{"formula": "pristine Mo(110)", "case": "surface Mo atom (bonded to 10 Mo, and to C and Co of the adsorbate; 0.1 Å above the adsorbate-free surface's top heavy atom; one of 2 alike) beside intact adsorbed CoCp(CO)2, coverage 0.89 × 10¹⁴ cm⁻²", "xc": "r2SCAN ΔSCF on r2SCAN+rVV10 geometries", "remark": "its lab check passed, but had no case like this", "Mo 3d5/2 binding energy (referenced to the Fermi level, calibrated to one measured line) [eV]": 227.88, "Mo 3d5/2 relative binding energy (substrate line set to zero) [eV]": -0.02, "initial-state contribution to the substrate-referenced molybdenum 3d5/2 binding-energy shift [eV]": 0.11, "Mo 3d5/2 final-state shift vs. the substrate line [eV]": -0.13}